Compound, Space group, System, Method, Nearest-neighbor Sn-N distance (charge state -1) [Å], Displacement of Sn from the lattice site in charge state -1 [Å], Nearest-neighbor Sn-N distance (charge state -2) [Å], Displacement of Sn from the lattice site in charge state -2 [Å]
silicon carbodiimide nitride, "Aea2, No. 41", Sn-for-C substitution, r²SCAN, 1.93, 0.89, 1.98, 1.39